r²SCAN+rVV10 gives BeCN$_2$ in Pmmn, no. 59 a net magnetic moment μ of 0.00 Bohr magnetons per atom.
r2SCAN predicts that BS$_3$Tm in P6$_3$/m, no. 176 (remark: 4f moments left out) has a net magnetic moment μ of 0.00 Bohr magnetons per atom.
PBE gives CsSnBi in Pnma a net magnetic moment μ of 0.00 Bohr magnetons per atom.
r2SCAN gives F$_6$KNaV in P4/nmm, no. 129 (remark: the magnetic order is undecided) a net magnetic moment μ of 0.11 Bohr magnetons per atom.
r²SCAN+U gives F$_4$NiRh in C2/m, no. 12 a net magnetic moment μ of 0.00 Bohr magnetons per atom.
r²SCAN+rVV10 predicts that ordered Sn$_{0.5}$Ge$_{0.5}$S in P6$_3$mc, no. 186 has a net magnetic moment μ of 0.00 Bohr magnetons per atom.
r2SCAN gives BaMg2AgIn in I4mm a net magnetic moment μ of 0.00 Bohr magnetons per atom.
r2SCAN gives Ca$_4$O$_6$Pd in R-3c, no. 167 a net magnetic moment μ of 0.00 Bohr magnetons per atom.
r2SCAN gives BiLaOSe$_2$ in P4/nmm, no. 129 a net magnetic moment μ of 0.00 Bohr magnetons per atom.
r²SCAN+U predicts that F$_{12}$Fe$_3$Li$_2$Ni in P321, no. 150 (remark: the magnetic order is undecided) has a net magnetic moment μ of 0.22 Bohr magnetons per atom.
r2SCAN predicts that Na2PtH4 in I4/mmm has a net magnetic moment μ of 0.00 Bohr magnetons per atom.
r²SCAN+rVV10 gives Sn2SeBr2 in R-3m a net magnetic moment μ of 0.00 Bohr magnetons per atom.